First-principles data

rev-vdW-DF2 predicts that substitutional Zr on the Mo site in A15 SnMo3 (Pm-3n) (1 out of 24) (remark: doubtful: it includes the strain energy of another functional's geometry) has a substitution energy E_sub of -1.07 eV.
B3LYP gives MoWSe3Te (P-6m2) a calculated largest energy gap near the Fermi level of 1.250 eV and a calculated E_gap (HOMO-LUMO) of 1.250 eV.